Computed values

- HfZrO4 (Pc), N on O's site next to Ti on Hf's site, an ordered alloy, in its lowest form at each charge: r2SCAN (remark: not checked against measurements) P_min (q = +1, EF at VBM), lowest principal value of the elastic dipole tensor Pij (P > 0 for expansion) -5.4 eV, middle principal elastic dipole moment at charge +1, Fermi level at VBM (sign convention: positive expands the crystal) -0.4 eV, largest eigenvalue of the defect force-dipole tensor at charge +1, with the Fermi level at the valence band edge (positive when the defect expands the lattice) 2.9 eV
- GaAs(110), with one OH on each top Ga and one H on each top As, recoil ejection of Ga(OH) from the surface, kick along the outward normal to the group Ga(OH) as a whole, which has 3 Ga-As bonds to the surface and whose Ga lies 1.94 Å below the highest atom, 1.35 nm² cell at 0 K, one trajectory after a recoil of 6.641 eV: r²SCAN molecular dynamics (remark: may be off, as the trajectory didn't conserve energy well) ΔE_pot at 167.8 fs 5.15 eV, ΔE_pot at 232.3 fs 5.27 eV
- otherwise clean Ge(001)-2×1, reaction CH3* + H* → CH4(g) (recombinative desorption) at neighbouring atoms of two dimers in one row (Ge-CH3 and Ge-H), 2.56 nm² cell: r²SCAN+rVV10 R(C-H) in the transition-state geometry, new bond 1.44 Å, TS bond length of the Ge–C bond that is cleaved 2.24 Å, TS bond length of the Ge–H bond that is cleaved 1.90 Å, lower bound on ν‡ (imaginary mode, absolute value) 1305 1/cm
- V_O+F near the interface of Al2O3 and As-terminated In0.5Ga0.5As(001), 1.8 Å from the upper As-terminated (001) face of In0.5Ga0.5As, interface 1, into amorphous Al2O3: HSE06 (remark: one site in one model; a metastable level; the glass itself may hold the carrier; this method missed its lab check) (0/-1) charge transition level above the VBM of In0.5Ga0.5As 0.44 eV
- clean InN (10-10) facet, reaction Al(CH3)3(g) → Al(CH3)2* + CH3* (dissociative adsorption; Al(CH3)2 goes to the N atom and CH3 to the In atom) at two top atoms that face each other across a trough (bare In and bare N), surface cell area 1.61 nm²: r²SCAN+rVV10 zero-point vibrational energy (ZPVE) correction to the barrier height, measured from the adsorbed state -0.01 eV, zero-point energy correction to the transition-state energy relative to the separated reactants 0.01 eV, ZPE correction to the adsorption energy of the unreacted adsorbed state 0.02 eV, ZPE(product) − ZPE(separated reactants) 0.02 eV
- a-GaZnO (Ga:Zn = 1:1), O atom (bonded to 1 Ga and 3 Zn; to 1 Ga and 2 Zn without the defect; 3.25 Å from the defect) at an O vacancy with one H 2.2 Å away (charge -1; as H on metal; the missing O was bonded to 2 Ga and 2 Zn; the metals nearest to the vacant site are Ga at 1.4 Å, Ga at 1.6 Å, Zn at 2.1 Å, Zn at 2.6 Å and Zn at 2.7 Å): LAK on r²SCAN geometries (remark: such values missed their lab check; a learned potential made the glass; metals trap two of the electrons) ¹⁷O quadrupole coupling constant (C_Q) 2.86 MHz
- RuTi (Pm-3m), yttrium diffusion by exchange with a vacancy, starting pair Y_Ru–V_Ru, lowest pair with Y at Ti's site, elemental or spontaneous-vacancy rich limits, no competing compounds: optB86b-vdW on r²SCAN geometries (remark: the same calculation in r2SCAN missed its lab check; a structure wasn't relaxed in its final electronic state; may not be converged with the cell's size; an upper bound; diffusion in real samples may be far faster) activation energy of diffusion with equilibrium vacancies, Ru-rich 5.95 eV, activation energy of diffusion with equilibrium vacancies, Ti-rich 4.42 eV
- Zr diffusion along the coincidence interface of Cu(001) with TiN(001), commensurate 13:9 interface supercell, rotated 33.7°, TiN strained 1.5%/1.5%: r2SCAN (remark: this method missed its lab check; an idealized interface) migration energy of the Zr–vacancy pair on Cu sites along [110] 1.76 eV, migration energy of the Zr–vacancy pair on Cu sites along [-110] 1.76 eV
- NiCp(NO) adsorbed on Si-terminated NiSi2(111) precovered with 7.8 H per nm², 1.15 nm² cell: rev-vdW-DF2 (remark: this method missed its lab check on clean surfaces; the layer rearranges into a higher form than its reference, and a lower one may exist) adsorption energy, with more negative values meaning stronger binding -0.54 eV, change in adsorption energy relative to the clean surface (positive = weaker binding) 1.00 eV
- hydroxylated m-ZrO2(001) at a bridging OH coverage of 7.5 nm⁻², C atom (in C5H7O2; bonded to O and 2 C; one of 2 alike) of reacted acetylacetone (enol) (split into C5H7O2 (on Zr) and H (on O)), 0.93 nm⁻² coverage: r²SCAN+rVV10 (remark: other products may be lower) carbon–oxygen bond length 1.26 Å, minimum bond distance r_min(C–C) 1.41 Å, upper end of the C–C bond-length range 1.51 Å, vertical distance above the highest heavy atom of the adsorbate-free surface 3.1 Å
- clean (111) surface of rhodium, band of the symmetric Hf-Cl stretch of Cl bonded to Hf and Rh (one mode per cell) at the reacting site after the step HfCl4 → HfCl3* + Cl*, 1.0 nm² supercell: r²SCAN+rVV10 (remark: noisy force constants; the product may have lower forms) Cartesian spring constant between the bonded atoms along the internuclear axis 9.6 eV/Å²
- 2×1 reconstruction of the clean Si(001) surface, reaction GeH3CH3(g) → GeH2CH3* + H* (dissociative adsorption) at neighbouring atoms of two dimers in one row (bare Si and bare Si), surface cell area 2.36 nm²: RPBE//r²SCAN+rVV10 (remark: r2SCAN+rVV10 missed its lab check on barriers) Ea (relative to the adsorbed state) 0.38 eV
- TS of the ligand exchange MoO2Br2(g) + In(CH3)3(g) → MoO2(CH3)Br(g) + In(CH3)2Br(g), on the singlet potential energy surface: ωB97X-D3(BJ) d(In–Br) of the forming bond 4.08 Å, Mayer bond order of the forming In-Br bond 0.00
- beta-Ga2O3 (C2/m), Pb on Ga's site, charge -1, on the Ga site with 6 O at 1.94 to 2.07 Å: r2SCAN (remark: such values missed their lab check, which had only other elements) initial-state Ga 2p core-level binding-energy shift relative to the perfect crystal, averaged over 2 atoms 3.1 Å from the defect center -0.43 eV, initial-state Ga 2p core-level binding-energy shift relative to the perfect crystal, averaged over 2 atoms 3.2 Å from the defect center -0.27 eV, initial-state Ga 2p core-level binding energy shift relative to the pristine crystal, averaged over 2 atoms at 3.3 Å from the defect center (lower value of 2 inequivalent site types at that distance) -0.39 eV, initial-state ΔEB(Ga 2p) w.r.t. perfect crystal (one atom at r = 3.3 Å from defect center, higher-valued of 2 site types at this r) -0.28 eV, ΔEB(Ga 2p) w.r.t. perfect bulk (initial-state approx., 1 atom, 3.4 Å from defect center) -0.44 eV
- oxygen ingress at the Si/Ti-terminated (0001) face of Ti5Si3, O at 2.1 at./nm², from its strongest binding site on the surface to its strongest within 2.15 Å below it: rev-vdW-DF2 (remark: not checked against measurements) overall activation energy (no ZPE) 1.13 eV, ZPE correction to the activation energy -0.01 eV, rate prefactor ν at 300 °C 5.9e+12 s⁻¹
- interstitial H near the interface of Si3N4 on the polar faces of Al0.25Ga0.75N, 5.7 Å into the amorphous Si3N4 from interface 2, the N face, (000-1), of Al0.25Ga0.75N against Si3N4, bonded to 1 N at charge +1, bonded to 1 Si at charge -1: r2SCAN (remark: one site in one model; one charge is only metastable; its rebonding leaves an atom further out short of a bond; the H stays a proton, with its electrons on the stack's own atoms; the same calculation in HSE06 missed its lab check) (+1/0) charge transition level above the VBM of Al0.25Ga0.75N 3.82 eV